{"formula": "missing O atom near the interface of amorphous HfO2 with amorphous In2O3", "case": "0.6 Å into the amorphous In2O3 from interface 1, total charge +1, reaction: H in the O vacancy → the vacancy + H on a nearby anion", "xc": "HSE06 + transition-state theory with a kT/h prefactor", "remark": "one path at one site in one model; an end point may not be fully relaxed; not checked against measurements", "log10 kf (kf in s⁻¹, ZPE-corrected) at 125 °C": -1.0, "log10 kf (kf in s⁻¹, ZPE-corrected) at 400 °C": 4.9}
{"formula": "gaseous PtF4", "case": "name: platinum tetrafluoride", "xc": "ωB97X-D3(BJ)", "shortest Pt–F bond length (central atom to ligand) [angstrom]": 1.816, "center-to-ligand d_max(Pt–F) [angstrom]": 1.869, "minimum bond angle θ(F–Pt–F) [degrees]": 90, "max. bond angle F-Pt-F [degrees]": 180}
{"formula": "alpha-quartz silicon(IV) oxide", "sg": "P3221, No. 154", "case": "Va(Si)–F(O), charge 0, spin 1/2, about C1 symmetry, nucleus: Si with 4 O at 1.61 to 1.65 Å, 1.65 Å from the atom with the most spin", "xc": "r2SCAN on HSE06 geometries", "spin density integrated over the atom's Voronoi cell [electrons]": -0.005}
{"formula": "unpassivated clean GaAs(110) surface", "case": "reaction N (adatom) + As (top layer) → N (top layer) + As (adatom) (an adatom's exchange into the top layer), lateral cell area of 1.35 nm²", "xc": "r2SCAN+rVV10", "zero-point correction to the activation barrier (from an intermediate) [eV]": -0.02, "ZPE contribution to the reaction energy ΔE [eV]": 0.02}
{"formula": "pristine (0001) facet of α-phase Al2O3", "case": "N atom (bonded to 2 C and Si, and to Al of the surface) of intact adsorbed SiMe3(NMe2), 0.73 nm⁻² coverage", "xc": "r2SCAN ΔSCF on r2SCAN+rVV10 geometries", "remark": "its lab check passed, but had no case like this", "N 1s core-electron binding energy (CEBE) from the adsorbate-free substrate's vacuum level on a scale anchored to one measured line [eV]": 404.90}
{"formula": "c-[C(C(C)(CH3))CCHC(CH3)(O)CHCH]* → c-[C(C(C)(CH2))CCHC(CH3)(O)CHCH]* + H* on Ru(10-11)", "xc": "harmonic transition-state theory on optB88-vdW//rev-vdW-DF2", "remark": "the same calculation in rev-vdW-DF2 missed its lab check on barriers", "base-10 logarithm of the forward reaction rate constant in s⁻¹ at 200 °C": 6.7, "base-10 logarithm of the forward reaction rate constant in s⁻¹ at 300 °C": 7.7, "base-10 logarithm of the forward reaction rate constant in s⁻¹ at 400 °C": 8.4, "log10 kb (s⁻¹ per site, unit coverages) at 300 °C": 6.0}
{"formula": "isolated neutral Al–Nb atom pair", "case": "lowest state found, referenced to the free atoms", "xc": "scalar-relativistic PBE0", "remark": "not checked against measurements", "energy relative to the separated atoms at R = 0.2 Å [eV]": 9906.6, "energy relative to the separated atoms at R = 0.25 Å [eV]": 6089.9, "energy relative to the separated atoms at R = 0.3 Å [eV]": 3966.3, "energy relative to the separated atoms at R = 0.35 Å [eV]": 2727.2, "energy relative to the separated atoms at R = 0.4 Å [eV]": 1961.4, "energy relative to the separated atoms at R = 0.45 Å [eV]": 1444.3}
{"formula": "hydrogen-passivated Si0.5Ge0.5(100)-(2×1) surface with a single H on every dimer atom", "case": "reaction Ge-H* + SiH4 → Ge-SiH3* + H2, slab cell with a surface area of 1.22 nm²", "xc": "ωB97M-V//r2SCAN+rVV10", "remark": "not checked against measurements; one random arrangement of the alloy", "reaction energy to the adsorbed products, relative to the separated reactants [eV]": -0.28, "reaction energy including product desorption, relative to the separated reactants [eV]": -0.23, "byproduct desorption energy, E_des [eV]": 0.05}
{"formula": "gas-phase reaction SF5 → SF4 + F", "xc": "a collision-limit estimate on r2SCAN-D4//PBE0-D3(BJ)", "remark": "not checked against measurements", "log10 k∞ (s⁻¹), upper bound, 200 °C": -4.2, "log10 k∞ (s⁻¹), upper bound, 300 °C": -0.4, "log10 k∞ (s⁻¹), upper bound, 400 °C": 2.2}
{"formula": "low-density a-InGaZnO4 (ρ = 5.53 g/cm³)", "case": "O atom (bonded to 1 In, 1 Ga and 1 Zn; to 1 In, 1 Ga and 2 Zn without the defect; 1.64 Å from the defect) at interstitial H (charge +1; as a hydroxyl; nearest metals Ga at 2.5 Å, In at 2.7 Å, In at 2.7 Å, In at 2.8 Å and Zn at 3.1 Å)", "xc": "LAK on r2SCAN geometries", "remark": "such values missed their lab check; a learned potential made the glass; the sign means little, as η is near 1", "C_Q (e²qQ/h) of ¹⁷O [MHz]": 3.88}
{"formula": "bimolecular gas-phase addition step BCl3 + MoO2Cl2 → MoO(BCl2O)Cl3", "xc": "ωB97X-D3(BJ)", "reaction entropy change ΔS at 298 K and a pressure of 1 bar [J/(mol K)]": -166.8, "ΣZPE(products) − ΣZPE(reactants) [kJ/mol]": 4.9}
{"formula": "a free-standing (100) film of 6 cation layers cut from monoclinic (P21/c) Hf0.5Zr0.5O2", "case": "Hf and Zr in alternate planes, at -3% biaxial strain, bare", "xc": "r2SCAN+rVV10", "remark": "not checked against measurements; the k-mesh can miss a band edge", "ionisation potential averaged over the two faces [eV]": 7.56, "average electron affinity (EA) of the top and bottom surfaces [eV]": 3.22, "calculated Eg (counting any surface states) [eV]": 4.35}
{"formula": "a Ga dangling bond (backed by two As and one O) near the interface of Al2O3 on cation-terminated In0.5Ga0.5As(001)", "case": "0.5 Å into the In0.5Ga0.5As from interface 1, the upper cation-terminated (001) face of In0.5Ga0.5As against Al2O3, total charge 0, reaction: Ga-H → bare Ga + H in a nearby bond", "xc": "HISS", "remark": "one path at one site in one model; the bonds that change differ from those named; not checked against measurements", "activation barrier in the forward direction [eV]": 1.97}
{"formula": "*SiCl3I → *SiCl2I + *Cl on NbSi2(10-12) (Si-terminated)", "xc": "rev-vdW-DF2", "remark": "this method missed its lab check; further bonds break past the saddle", "Ea from the adsorbed reactant [eV]": 0.50, "Ea,app (from the gas-phase reactant) [eV]": -0.07}
{"formula": "interstitial O at the metastable form of the coincidence interface of C54 TiSi2(001) with N-terminated TiN(111)", "case": "one solute atom per 1.38 nm², matched at 7:19 surface cells, rotated by 4.2°, TiN strained by -3.1% and -3.6%, with a the shortest axis and c the longest", "xc": "DFT-r2SCAN", "remark": "this method missed its lab check; an idealized interface, with no sites tried inside the TiN; the clean interface may be only metastable; the fracture surfaces are metastable; the host has moments that may be an artifact; the conductor would break within itself first", "effect of solute on work of separation, per solute atom, Rice-Wang (positive = cohesion-enhancing, negative = embrittling), TiN-side fracture surface carrying the solute [eV]": 3.41, "shift in the work of separation per unit interface area due to segregation, for cleavage leaving the solute on TiN [J/m^2]": 0.40}
{"formula": "Zn2SnO4", "sg": "P4122", "case": "interstitial Na", "xc": "DD-RSH-CAM + a hydrogenic model with r2SCAN's band mass", "remark": "a lower state may be missing; the host's gap may be too wide; this method missed its lab check", "(1+/0) donor level above the valence band [eV]": 4.75, "(1+/0) donor level below the conduction band [eV]": 0.03}
{"formula": "7 at.% F-doped silica glass (SiOF) modeled as Si36F8O68", "case": "reaction Si-O + NH3 → Si-NH2 + H-O of one molecule with one Si-O bond, at one 1.61 Å bond picked for a low transition state, with the attacked Si bonded to 1 F and 3 O, and the leaving O to 2 Si at an angle of 135° to the bond, with the molecule beside it, before it reacts", "xc": "r2SCAN+rVV10", "remark": "the glass is a bond-switching model; other bonds change too", "Bader charge on the attacked Si atom [e]": 3.26, "leaving O Bader charge [e]": -1.64, "net Bader charge on the reacting molecule's N [e]": -1.26, "net Bader charge on the transferring H [e]": 0.43}
{"formula": "an isolated pair of neutral Y and Mo atoms", "case": "lowest electronic state found, classical scattering by the repulsive part of the potential, by centre-of-mass energy", "xc": "scalar-relativistic PBE0", "remark": "not checked against measurements", "cross section for momentum transfer at an energy of 100 eV [Å²]": 4.63, "cross section for momentum transfer at an energy of 300 eV [Å²]": 3.04, "cross section for momentum transfer at an energy of 1000 eV [Å²]": 1.69, "cross section for momentum transfer at an energy of 3000 eV [Å²]": 0.878}
{"formula": "bare Cu(100)", "case": "full inhibitor layer of aniline (bound by aniline → C6H6N* + ½ H2), 1.01 nm² cell, 3.9 molecules per nm²", "xc": "r2SCAN+rVV10", "remark": "this method missed its lab check on layers' densities and losses", "mean ΔEr per molecule [eV]": -0.79, "energy change on re-adsorption of the most loosely bound inhibitor molecule [eV]": -0.69}
{"formula": "reaction Ti(CH3CH(CH3)O)2(NH3)* → Ti(CH3CH(CH3)O)2(NH2)* + H* on N/Ti-terminated TiN(100)", "xc": "rev-vdW-DF2", "remark": "this method missed its lab check; the barrier may be too low, as DFT didn't follow the whole path", "Ea from the adsorbed reactant [eV]": 0.45}
{"formula": "substitutional Mg on the Al site with a paired N vacancy at the 180° domain boundary on the (10-10) plane in wurtzite AlN", "case": "zigzag IDB*, q = +2, defect sites (0.333, 0.667, 0) and (0.333, 0.667, -0.5) in the nonpolar parent cell, 1 defect per 93 Å²", "xc": "LDA on r2SCAN+rVV10 geometries", "remark": "not checked against measurements; uncorrected for its images' field, which can attract the wall", "defect–domain-wall binding energy (positive = attractive) [eV]": 0.498, "magnitude of the defect energy difference between the two domains [eV]": 0.178}
{"formula": "cubic Ca5Pd6Ge6", "sg": "Im-3m, No. 229", "case": "relaxed using the r2SCAN functional", "xc": "LAK + Boltzmann transport with a constant mean free path", "remark": "the same calculation in r2SCAN missed its lab check; the mean Hall coefficient's sign depends on the scattering that is assumed", "ordinary Hall effect (OHE) coefficient at 295 K (weak field, negative for electrons) [×10⁻¹⁰ m³/C]": 3.57}
{"formula": "relaxed (1 2 1) fault (1/2[1 -1 1] APB → R ≈ [0.62 -0.62 0.62]) in the CsCl-type phase of OsAl", "xc": "RPBE", "remark": "not checked against measurements; it slid to another displacement vector as it relaxed", "APB formation energy per unit area [J/m^2]": 0.479}
{"formula": "isolated neutral B–Rb atom pair", "case": "lowest state found, φ defined by V(r) = (Z_1Z_2e²/4πε_0r)φ(r)", "xc": "scalar-relativistic r2SCAN", "remark": "not checked against measurements", "screening function χ at an internuclear separation of 0.125 Å": 0.412, "screening function χ at an internuclear separation of 0.15 Å": 0.357, "screening function χ at an internuclear separation of 0.2 Å": 0.274, "screening function χ at an internuclear separation of 0.25 Å": 0.220, "screening function χ at an internuclear separation of 0.3 Å": 0.182, "screening function χ at an internuclear separation of 0.35 Å": 0.149}
{"formula": "Rh on Mo's site in amorphous Mo2C", "case": "mean over sites", "xc": "RPBE on r2SCAN geometries", "remark": "not checked against measurements; a learned potential made the glass; sites were chosen for an easy hop of the host's atom", "binding energy to a neighboring Mo vacancy (positive = attractive) [eV]": 0.24, "jump barrier into an adjacent molybdenum vacancy [eV]": 0.62, "vacancy-assisted diffusion activation energy measured from the Mo self-diffusion value (difference of migration barriers, less the binding to the vacancy) [eV]": -0.44}
{"formula": "ZrO2:Ce (Pca2₁, Ce on 6.25% of cation sites)", "case": "ε_biax = +2%, (001) film, one Zr30Ce2O64 SQS, monodomain, axes: 1 long, 3 along P (P = 0 in fluorite)", "xc": "DFT-r2SCAN", "remark": "not checked against measurements", "elastic tensor component C11 [GPa]": 201, "elastic tensor component C22 [GPa]": 348, "elastic tensor component C33 [GPa]": 340, "elastic tensor component C23 [GPa]": 108, "elastic tensor component C13 [GPa]": 58, "elastic tensor component C12 [GPa]": 57}
{"formula": "gas-phase dissociation Mg(NH2)(NEtMe)⁺ → Mg(NEtMe) + NH2⁺", "xc": "ωB97M-V//ωB97X-D3(BJ)", "remark": "not checked against measurements", "0 K dissociation energy [eV]": 7.67}
{"formula": "D019 MoRh3", "sg": "P63/mmc", "case": "(0001) top surface, current along [11-20], single crystal with fully diffuse surfaces", "xc": "r2SCAN + a Boltzmann size-effect model", "remark": "not checked against measurements; its bulk resistivity comes from a calculation that missed its lab check", "line resistivity at 295 K (5 nm CD, aspect ratio 1) [μΩ-cm]": 38.9, "line resistivity at 295 K (10 nm CD, aspect ratio 1) [μΩ-cm]": 29.4, "line resistivity at 295 K (20 nm CD, aspect ratio 1) [μΩ-cm]": 24.6}
{"formula": "AlHBr2 on Al-terminated γ-TiAl(110)", "xc": "rev-vdW-DF2", "shortest aluminum-aluminum bond from adsorbate to surface [angstrom]": 2.59, "shortest adsorbate-to-substrate Al–Ti bond distance [angstrom]": 2.68, "shortest adsorbate-to-substrate Br–Al bond distance [angstrom]": 2.70, "shortest adsorbate-to-substrate H–Al bond distance [angstrom]": 1.75, "d_max(Al-Br) within the adsorbate [angstrom]": 2.45, "internal Al-H bond length of the adsorbate [angstrom]": 1.77}
{"formula": "MgO", "sg": "Fm-3m", "case": "N on O's site next to interstitial H, charge 0, C3v symmetry, local vibrational mode: the 2nd highest of 2, a bend or wag of H across its bond to N, 2-fold degenerate", "xc": "HSE06 at r2SCAN's lattice", "wave number within the harmonic approximation [cm-1]": 1208}
{"formula": "formation of [VO2F2]⁻ from [VOF2(OH)(H2O)2] in aqueous solution with release of 2 H2O and one H⁺", "xc": "ωB97M-V/SMD//B3LYP-D4 with no outer waters and a literature proton hydration energy", "remark": "this method missed its lab check; the method's mean absolute error on like measurements is 4.1 log units", "pKa (25 °C)": -6.4, "ΔG° of reaction at 25 °C [kJ/mol]": -36.6}
{"formula": "Ga(CH3)3/GaAs(110) (clean surface)", "case": "coverage 0.74 per nm², reacted: split into GaC2H6 (on As) and CH3 (on Ga), 1 Ga-C bond opened", "xc": "rev-vdW-DF2//r2SCAN+rVV10", "remark": "the same calculation in r2SCAN+rVV10 missed its lab check; other products may be lower", "reactive adsorption energy relative to the gas-phase molecule (negative = exothermic) [eV]": -1.14}